Calculated properties

With GGA-PBEsol, we obtain for a neutral palladium vacancy (V_Pd) (site 4 of 7) in Ag3 Pd13 (space group Amm2) (32-atom cell, Pd-rich) a ΔE_f of 1.37 eV.

Calculations on a neutral aluminum-on-germanium antisite (Al_Ge) (site 2 of 5) in Al1 Ge7 Zr4 (space group C2) (48-atom cell, from the pure elements) with r²SCAN yield a ΔE_f of -0.08 eV.